DFT results

When the monoanion [PO2(OH)2]⁻ in water solution (tetrahedral coordination, spin singlet) is calculated with B3LYP-D4/C-PCM with no outer waters, the bond length from P to oxo is 1.494 Å and the bond length from P to hydroxide is 1.624 Å.